First-principles data

Pd3InSn2 (P6_3/mmc) by r2SCAN-L (remark: doubtful: it includes the strain energy of another functional's geometry) -> energy relative to the P6/mmm order with 60% unlike pairs 51.14 meV/atom